First-principles data

gaseous SiH2(NMe3), name: dihydrido(trimethylamine)silicon by B2GP-PLYP-D3(BJ)//ωB97X-D3(BJ) (remark: not checked against measurements) -> vertical ionization energy 7.09 eV, adiabatic ionization energy 6.44 eV
gaseous Te(SiH3)Cl, name: chloro(silyl)tellurium by CCSD(T)//ωB97X-D3(BJ) (remark: not checked against measurements) -> vertical ionization energy 8.67 eV, adiabatic ionization energy 8.48 eV, vertical electron affinity 0.77 eV, adiabatic electron affinity 1.84 eV, anion vertical detachment energy 2.88 eV